Computed values

crystal; case; functional; ionization energy [eV]
(0 0 1) cryolite-type Na₃ScF₆ surface; t_film = 16.2 Å; r²SCAN-L; 7.43